Within rMS-RPBEl, SrMg<sub>2</sub>Au<sub>2</sub>Pb<sub>2</sub> (space group R-3m, no. 166) is found to have a DOS near E<sub>F</sub> (about ±0.2 eV) of 0.297 states/eV per atom.
Pd<sub>2</sub>CuSn (space group P4/mmm, no. 123) (under an applied pressure of 4 GPa) was studied in r2SCAN meta-GGA, where its DOS near E<sub>F</sub> (about ±0.2 eV) equals 0.379 states/eV per atom and its average Fermi velocity equals 7.236 10⁵ m/s.